CuK₂Cl₄ in I4/mmm; r2SCAN; largest atomic magnetic moment: 0.55 Bohr magnetons; Js: 0.00 T; energy gain of the FM state over the most stable alternative spin configuration: -10 meV per magnetic atom
cubic perovskite caesium calcium bromide in Pm-3m; r2SCAN; ΔHf: -2.25 eV atom⁻¹
Au₂HgSe₂ in C2/m; r2SCAN+rVV10; density: 10.12 g/cm3; energy relative to competing phases: 26 meV per atom; cohesive energy: 2.87 eV atom⁻¹; Fermi-level density of states: 0.01 per eV per atom
Ni₇Mg₂LaB₂ in R-3m; r2SCAN; bulk modulus: 129 GPa
RuLiO₃ in R-3, double counting: following, kelvin: 600; PBEsol+DMFT at 600 K, paramagnetic; computed paramagnetic-phase band gap from dynamical mean-field theory: 0.6 eV; largest long-lived local moment along one axis in paramagnetic DMFT: 2.2 Bohr magnetons; largest single-axis instantaneous local moment from dynamical mean-field theory: 2.58 Bohr magnetons
LiV2O4 in Fd-3m, element: Li; r2SCAN+U; average Li binding energy at interstitial sites: 2.40 eV atom⁻¹; average Li intercalation voltage: 2.40 V; ΔV/V0 on Li insertion: 2.3 %; energy above competing phases after full Li insertion: 6 meV per atom; maximum lattice strain upon complete lithium intercalation: 2.0 %
InLa₂Ge₂ in P4/mbm; r2SCAN; volume: 26.6 Å^3/atom
cobalt(II) chromate in F-43m; r2SCAN+U; ΔHf: -1.50 eV atom⁻¹